1. Na2BaO2 (P-3m1): hybrid DFT (HSE06) calculated least direct gap 4.39 eV, calculated band gap with spin-orbit coupling 4.21 eV
2. NaLi2As (Fm-3m): r²SCAN+rVV10 calculated least direct gap 2.37 eV